{"compound": "otherwise passivated Si(110):H surface", "system": "reaction Si2Cl6(g) → Si2Cl5* + Cl* (dissociative adsorption) at two bonded surface atoms (bare Si and bare Si), in-plane supercell area of 1.25 nm²", "method": "r2SCAN+rVV10", "length of the new Si-Si bond in the product [Å]": 2.42, "d_Cl–Si (newly formed bond, final state) [Å]": 2.08}
{"compound": "CH3CH2CH3(ads) → CH3CH2CH2(ads) + H(ads) on NiSi(111) with mixed Ni/Si termination", "method": "rev-vdW-DF2", "remark": "not checked against measurements", "ΔE_rxn (species adsorbed separately) [eV]": -0.87}
{"compound": "amorphous organosilicate dielectric (SiCOH) with a CH2 bridge fraction of 0.25 (model composition Si32C16O48H32)", "system": "one Cl2 molecule, lowest-energy site in one cell, centered 3.25 Å from the nearest atom of the pristine glass, shortest contact Cl–O 2.90 Å", "method": "r2SCAN on r2SCAN+rVV10 geometries", "remark": "not checked against measurements; the glass is a bond-switching model; for the intact gas, which may also react with the glass", "binding energy of the dissolved species in the host (free gas as zero, negative if bound) [eV]": -0.31}
{"compound": "gaseous CH3CH(CH3)OH", "system": "10 Pa in 100 Pa of N2", "method": "unimolecular rate theory on r2SCAN-D4//PBE0-D3(BJ)", "remark": "the same calculation in ωB97M-V missed its lab check on main-group rates", "log10(k_tot/s⁻¹) for one-step unimolecular decomposition at 100 °C": -21.4, "log10(k_tot/s⁻¹) for one-step unimolecular decomposition at 200 °C": -14.0, "log10(k_tot/s⁻¹) for one-step unimolecular decomposition at 300 °C": -9.2, "log10(k_tot/s⁻¹) for one-step unimolecular decomposition at 400 °C": -5.6, "temperature needed for one-step unimolecular decomposition at a total rate of 0.01 s⁻¹ [°C]": 530}
{"compound": "bare Ge(100) slab with p(2×2) dimer buckling", "system": "intact adsorbed EtSH, adsorbed at a surface density of 0.78 × 10¹⁴ per cm²", "method": "r2SCAN on r2SCAN+rVV10 geometries", "E_vac(with adsorbate) − E_vac(without adsorbate) [eV]": -0.59}
{"compound": "the reaction (Cp)* → CHCHCHCHCH* on Ni-terminated δ-Ni2Si(100) (axes b < a < c)", "method": "rev-vdW-DF2", "d(C–C) at the saddle point for the bond being cleaved [Å]": 2.09, "rigid-slab imaginary frequency at the first-order saddle point, given as a positive number [cm⁻¹]": 326, "net Bader charge on the adsorbate in the activated complex [e]": -0.55, "ZPE(TS) − ZPE(reactant state) [eV]": -0.04}
{"compound": "a-Al2O3 with an areal fluorine density of 7.2×10¹⁴ cm⁻²", "system": "reaction Al(py)* + 3 F* → Al vacancy + AlF3(py)(g) (py = pyridine) at a top Al atom (originally bonded to 2 O and 2 F), surface area of 1.11 nm² per cell", "method": "rev-vdW-DF2//r2SCAN+rVV10", "remark": "not checked against measurements; one patch of a glass that a learned potential made; the surface is metastable, as it has a lower form", "ΔE_des of the etch product [eV]": 2.71}
{"compound": "α-cristobalite SiO2(101) with 4.9 single silanols per nm²", "system": "surface O atom (bonded to H and Si, and to Hf of the adsorbate; level with the adsorbate-free surface's top heavy atom) beside intact adsorbed Hf(OEt)4, coverage 0.61 per nm²", "method": "PBEsol ΔSCF on r2SCAN+rVV10 geometries", "remark": "its lab check passed, but had no case like this; at best metastable, as a reacted form is lower", "binding energy Eb of the oxygen 1s level with respect to the vacuum level of the surface without adsorbates (calibrated to one measured line) [eV]": 538.71, "O 1s core-level shift with respect to the substrate line [eV]": 0.77}
{"compound": "monoclinic HfO2", "space_group": "P21/c, monoclinic", "system": "defect pair of carbon substituting for oxygen and nitrogen substituting for oxygen (C_O–N_O), charge +2, spin 1/2, on the O site with 3 Hf at a mean 2.08 Å and the O site with 3 Hf at a mean 2.08 Å, about C1 symmetry, nucleus: Hf with 6 O at 2.03 to 2.21 Å and 1 N at 2.37 Å, 3.5 Å from the atom with the most spin", "method": "hybrid DFT (HSE06)", "remark": "hardly checked against measurements for such a metal; the orbital term is left out, and may be large; the isotropic part lacks core polarization", "¹⁷⁷Hf Fermi contact hyperfine interaction [MHz]": 6.99, "dipolar ¹⁷⁷Hf hyperfine coupling constant T (A∥ = a_iso + 2T) [MHz]": 1.53}
{"compound": "clean m-ZrO2(-111)", "system": "surface Zr atom (bonded to 5 O, and to 2 F of the adsorbate; 0.7 Å below the adsorbate-free surface's top heavy atom; one of 2 alike) beside reacted F2 (split into 2 × F (on Zr)), adsorbed at a surface density of 0.75 × 10¹⁴ per cm²", "method": "HSE06 ΔSCF on r2SCAN+rVV10 geometries", "remark": "its lab check passed, but had no case like this; other products may be lower; less sure for a transition metal in a compound", "Zr 3d5/2 core-level shift with respect to the substrate line [eV]": 0.59}
{"compound": "(0001)-cut slab of B4 (wurtzite, P63mc) GaN with 2 cationic layers and vacuum on both sides", "system": "bare, faces named by its polarization as cut", "method": "one-shot HSE06 on r2SCAN+rVV10 orbitals and geometries", "remark": "not checked against measurements; the film left that phase as it relaxed, and what it became depends on the search", "surface excess energy per unit area relative to the parent crystal, averaged over both sides [J m⁻²]": 1.219, "E − E_bulk(wurtzite, P63mc) [meV per cation]": 668.5}
{"compound": "clean Co(0001)", "system": "reaction Ru(C6H6)(chd) → Ru(chd)* + C6H6* (Ru(C6H6)(chd) = (benzene)(1,3-cyclohexadiene)ruthenium), A = 0.84 nm² per cell", "method": "RPBE//r2SCAN+rVV10", "remark": "r2SCAN+rVV10 missed its lab check on barriers; a higher saddle may lie on the way; crowded by its periodic images; the saddle may be that of another motion", "apparent barrier (transition state vs. separated reactants) [eV]": 1.14}
{"compound": "gas-phase negative ion formation via e⁻ + IrOCl2 → IrOCl⁻ + Cl", "method": "CCSD(T)//ωB97X-D3(BJ)", "remark": "not checked against measurements; some of this molecule's thresholds have a large triples correction; a ground state's spin is unsure", "0 K thermochemical threshold energy [eV]": 0.17}
{"compound": "the reaction SiH2OC(CH3)(CHC(CH3)(O))* → SiHOC(CH3)(CHC(CH3)(O))* + H* on Si-terminated PtSi(011) (axes b < a < c)", "method": "r2SCAN+rVV10//rev-vdW-DF2", "remark": "not checked against measurements", "ΔE_rxn (species adsorbed separately) [eV]": -0.78}
{"compound": "aqueous oxidation of the Si-Si bond of Si(SiH3)(OH)2-SiH3 (a cluster model of silicon) by peracetic acid with HF", "system": "3 extra waters included explicitly, relative to the preassociated etchant at 1 M, multistep oxidation path", "method": "ωB97M-V/C-PCM//B3LYP-D4", "remark": "this method missed its lab check; the change with temperature is unreliable", "log10 of the reaction rate per bond in 1/s from the Eyring equation at 80 °C with the preassociated etchant complex at 1 M": -1.2}
{"compound": "Zn2SnO4", "space_group": "P4122", "system": "Sb on Zn's site, on the 4c site with 4 O neighbours at a mean 1.99 Å, in the growth that favours it most, with chemical potentials relative to the elements of 0 eV for Sb and -0.92 eV for Zn", "method": "r2SCAN with HSE06 band edges", "remark": "not checked against measurements", "formation energy at the VBM for charge state +2 [eV]": -3.05, "formation energy at the VBM for charge state +1 [eV]": -1.29}
{"compound": "gas-phase DEA reaction IrF6 + e⁻ → IrF5 + F⁻", "method": "B2GP-PLYP-D3(BJ)//ωB97X-D3(BJ)", "remark": "not checked against measurements; includes a large, rough spin-orbit shift", "0 K thermochemical threshold energy [eV]": -0.28}
{"compound": "amorphous MgSiO3 network", "system": "one H2 molecule, at one cell's limiting aperture, a ring window of 1 Mg, 4 Si and 5 O atoms, centered 1.74 Å from the closest atom of the undeformed glass, nearest contact H–O 2.10 Å", "method": "r2SCAN+rVV10", "remark": "not checked against measurements; a learned potential made the glass", "overall permeation barrier along the optimal minimum-energy path (MEP) through the glass, referenced to the isolated gas species [eV]": 1.31, "activation energy for diffusion, from the most stable site to the top of the easiest path through the glass [eV]": 1.45, "ZPE correction to the activation energy of permeation [eV]": 0.19}
{"compound": "gas-phase reaction InH2(NH2) → InH + NH3", "method": "PBE0-D3(BJ)", "remark": "not checked against measurements", "enthalpy of reaction at 298 K [kJ mol⁻¹]": 21.9, "reaction entropy ΔSr (298 K, 1 bar) [J/(mol K)]": 118}
{"compound": "amorphous form of Ga2O3", "system": "O atom (bonded to 3 Ga; 3.74 Å from the defect) at an O vacancy holding one H (charge -1; as H on metal; the missing O was bonded to 3 Ga; nearest metals Ga at 1.6 Å, Ga at 1.9 Å, Ga at 2.4 Å, Ga at 3.2 Å and Ga at 3.5 Å)", "method": "DFT (r2SCAN)", "remark": "not checked against measurements; a learned potential made the glass; metals trap two of the electrons, and in HSE06 such forms are almost never as stable as charge +1; without the cell's charged background, about 0.2 eV higher per unit of positive charge; with the core hole its sign may differ", "initial-state O 1s core-level binding energy shift relative to the O average in the defect-free film [eV]": -0.05, "initial-state oxygen 1s core-electron binding energy minus that of the same atom without the defect [eV]": -0.18}
{"compound": "a-InGaZnO4 cooled at a rate of 270 × 10¹² K/s", "system": "Ga atom (neighbours O at 1.83, 1.84 and 1.89 Å; H at 1.65 Å; nearest metal Ga at 3.06 Å; 1.65 Å from the defect) at an O vacancy holding two H (charge 0; as two H on metals; the missing O was bonded to 1 In, 1 Ga and 2 Zn; nearest metals Ga at 1.9 Å, Zn at 2.1 Å, Zn at 3.1 Å, In at 3.3 Å and In at 3.4 Å)", "method": "r2SCAN ΔSCF", "remark": "not checked against measurements; a learned potential made the glass; includes a lasting rearrangement of the glass", "core-electron binding energy shift ΔCEBE of Ga 2p from the Ga mean in the defect-free film [eV]": -0.02}
{"compound": "perovskite cell of 4 SrTiO3 units with 3 of its strontium atoms replaced by barium", "system": "lowest arrangement found, (110) film at 0% biaxial strain, space group Pm, pseudocubic axes a ≤ b", "method": "DFT (LDA)", "remark": "not checked against measurements; for one orientation of the dopants", "a [Å]": 3.926, "unit cell parameter b [Å]": 3.926, "c [Å]": 3.925, "V/Z [Å^3]": 60.48, "avg. ∠M–X–M (X = anion linking MX₆ octahedra) [deg]": 174.9, "maximum absolute deviation of the lattice angles α, β, γ from 90° [deg]": 0.1}
{"compound": "the gas-phase dissociation TaOF2 → TaF2 + O", "method": "CCSD(T)//ωB97X-D3(BJ)", "remark": "not checked against measurements; a ground state's spin is unsure", "0 K bond dissociation energy [eV]": 8.02}
{"compound": "loss of the cyclic C(CH2)CHCHCHCH ligand from adsorbed Rh(cyclo-C(CH2)CHCHCHCH) to the Rh(111) surface, leaving Rh*", "method": "r2SCAN+rVV10//rev-vdW-DF2", "remark": "this method puts whole depositions too far uphill; the slab's lower magnetic state isn't used", "ΔE_rxn (species adsorbed separately) [eV]": 0.04}
{"compound": "the gas-phase reaction Mo(PF3)6 → Mo(PF3)5 + PF3", "method": "a collision-limit estimate on r2SCAN-D4//PBE0-D3(BJ) with Lindemann falloff", "remark": "not checked against measurements", "upper bound on the rate constant as log10(k/s⁻¹), 300 °C, 100 Pa N2": 4.3}
{"compound": "amorphous Si3N4 with NH2 and NH surface densities of 4.3 and 4.3 nm⁻²", "system": "etch step (*N)SiF3 + HF(g) + H2O(g) → *NH + H2O(g) + SiF4(g) (HF breaking the last Si-N back bond, with H2O as the proton's relay; once the site has reacted with 2 HF; the site also has a dative bond to *NH2), initial d(Si–F) = 1.61, 1.61 and 1.63 Å, d(Si–N) = 1.72 and 2.15 Å at the reacting Si, 1.72 Å bond cleaved, 1.16 nm² supercell", "method": "HSE06-D3(BJ)//r2SCAN+rVV10", "remark": "its edge-sharing tetrahedra may be unusually reactive; one patch of a glass that a learned potential made; one site of one small amorphous model; the surface is metastable, as it has a lower form", "theoretical thin-slab band gap including surface states after the reaction step and removal of any gaseous product [eV]": 4.46, "slab HOMO energy vs. vacuum after reaction, with any gas-phase product removed [eV]": -5.30, "vacuum-referenced energy of the slab's lowest unoccupied state after reaction and desorption of any volatile product [eV]": -0.84}
{"compound": "CH3N(CH)CH2* → CH3N(CH)CH* + H* on Ni(111)", "method": "harmonic transition-state theory on rev-vdW-DF2", "remark": "this method missed its lab check on barriers", "log10(k1/s⁻¹), forward step, T = 200 °C": 9.8, "log10(k1/s⁻¹), forward step, T = 300 °C": 10.5, "log10(k1/s⁻¹), forward step, T = 400 °C": 11.1, "log10 of the reverse rate constant in s⁻¹ at 300 °C, per site at unit coverages": 7.8}
{"compound": "N2(ads) on nitrogen-terminated ε-TaN(10-11)", "method": "RPBE//rev-vdW-DF2", "remark": "the same calculation in rev-vdW-DF2 missed its lab check on binding energies", "ΔG_ads (harmonic approximation, 200 °C, 10 Pa) [eV]": 0.28, "ΔG_ads (harmonic approximation, 300 °C, 10 Pa) [eV]": 0.53, "ΔG_ads (harmonic approximation, 400 °C, 10 Pa) [eV]": 0.78}
{"compound": "uncharged aqueous species [WO2(C2H4O2)(OH)2(H2O)]", "system": "octahedral, singlet, ligand bound by 1 carboxyl O, protonated at carboxyl O; ligand, in any protonation state: acetate", "method": "ωB97M-V/SMD//B3LYP-D4 with 12 explicit outer waters", "total IAO charge on the outer water molecules [e]": 0.17}
{"compound": "gas-phase negative ion formation via e⁻ + IrCl3Br → IrCl2Br⁻ + Cl", "method": "ωB97M-V//ωB97X-D3(BJ)", "remark": "not checked against measurements; a ground state's spin is unsure", "0 K thermochemical threshold energy [eV]": -1.48}
{"compound": "zinc-blende AlSb", "system": "carbon substituting for antimony (C_Sb), Δμi = 0 for all elements, relative to the elemental phases", "method": "rev-vdW-DF2 with HSE06 band edges", "remark": "not checked against measurements", "formation energy ΔEf with the Fermi level at the center of the bandgap [eV]": 1.16, "lowest-formation-energy charge state at midgap [e]": -1}
{"compound": "the aqueous conversion of [Ta(C4H3O6)(OH)3]⁻ (distorted octahedral, singlet, ligand bound by 1 alcohol O and 2 carboxyl O, protonated at alcohol O) to [Ta(C4H4O6)(OH)4]⁻ (octahedral, singlet, ligand bound by 1 alcohol O and 1 carboxyl O, protonated at alcohol O and carboxyl O)", "system": "balanced by liquid water; ligand, in any protonation state: L-tartrate", "method": "r2SCAN-D4/SMD//B3LYP-D4 with no outer waters", "remark": "not checked against measurements", "ΔG° at 25 °C [kJ mol⁻¹]": 16.7}